Calculated properties

HfC (space group I4/mmm), point defect Sc(Hf), under +0.5% of biaxial strain in the (001) plane, 12.5% Sc
functional: GGA-PBEsol
electronic DOS in a window of about ±0.4 eV centered on the Fermi energy: 0.193 states/eV per atom

BiScSTe2 (space group R3m)
functional: r2SCAN+rVV10+SOC
electronic DOS in a window of about ±0.4 eV centered on the Fermi energy: 0.254 states/eV per atom

Sr₂MgIn₃Ag₂ (space group I4mm)
functional: GGA-PBEsol
electronic DOS in a window of about ±0.4 eV centered on the Fermi energy: 0.429 states/eV per atom
mixing enthalpy with respect to P4/mmm SrMg₂Ag and P4/mmm SrIn₂Ag: -9.827 meV per atom

Li₂CdPb (space group Fm-3m), point defect In(Cd), 1 in 8
functional: GGA-PBE
remark: doubtful
electronic DOS in a window of about ±0.4 eV centered on the Fermi energy: 0.295 states/eV per atom

CuPt-ordered Ga2AsSb (space group R3m), neutral As-on-Sb antisite, 28-atom cell
functional: PBE+D3
remark: doubtful
electronic DOS in a window of about ±0.4 eV centered on the Fermi energy: 0.031 states/eV per atom

Ru2NiAl3 (space group Cmmm), Au substituting for Ru, under +0.75% of biaxial strain in the (001) plane, 12.5% Au
functional: DFT-LDA
electronic DOS in a window of about ±0.4 eV centered on the Fermi energy: 0.255 states/eV per atom

Ir₃Al (space group Pm-3m), point defect Al(Ir)⁰, 32-atom cell
functional: LDA (VWN)
electronic DOS in a window of about ±0.4 eV centered on the Fermi energy: 0.931 states/eV per atom

Zr₂AlC MAX phase (space group P6₃/mmc), point defect Zr(Al)⁰, 32-atom cell
functional: GGA-PBEsol
electronic DOS in a window of about ±0.4 eV centered on the Fermi energy: 0.481 states/eV per atom

cubic Laves phase ScAl₂, point defect Hf(Sc), 12.5% Hf
functional: r2SCAN+D3(BJ)
electronic DOS in a window of about ±0.4 eV centered on the Fermi energy: 0.458 states/eV per atom

CoAgCu (space group P3m1)
functional: optB86b-vdW
remark: not the ground state
electronic DOS in a window of about ±0.4 eV centered on the Fermi energy: 0.864 states/eV per atom
spin polarisation in the vicinity of the Fermi level: -62.97 %
largest atomic spin magnetic moment: 1.606 Bohr magnetons

NaGa4 (space group I4/mmm)
functional: r²SCAN
electronic DOS in a window of about ±0.4 eV centered on the Fermi energy: 0.214 states/eV per atom

MoGeSi (space group I4mm)
functional: GGA-PBE
electronic DOS in a window of about ±0.4 eV centered on the Fermi energy: 0.193 states/eV per atom

Ru₃Pt (space group Pm-3m)
functional: GGA-PBEsol
electronic DOS in a window of about ±0.4 eV centered on the Fermi energy: 1.023 states/eV per atom

TiCrB₄ (space group P6/mmm), point defect Mg(Ti), 1 in 4
functional: r²SCAN
electronic DOS in a window of about ±0.4 eV centered on the Fermi energy: 0.348 states/eV per atom
spin polarisation in the vicinity of the Fermi level: 45.36 %
net spin magnetic moment per cell: 7.636 Bohr magnetons
largest atomic spin magnetic moment: 2.214 Bohr magnetons

Fe₇Co (space group Im-3m)
functional: DFT-LDA
electronic DOS in a window of about ±0.4 eV centered on the Fermi energy: 0.925 states/eV per atom
spin polarisation in the vicinity of the Fermi level: 9.58 %
largest atomic spin magnetic moment: 2.331 Bohr magnetons

RuCuAl₂ (space group Cmme), point defect Co(Cu), 1 in 8
functional: DFT-LDA
electronic DOS in a window of about ±0.4 eV centered on the Fermi energy: 0.544 states/eV per atom
spin polarisation in the vicinity of the Fermi level: -9.72 %
net spin magnetic moment per cell: 1.103 Bohr magnetons
largest atomic spin magnetic moment: 0.856 Bohr magnetons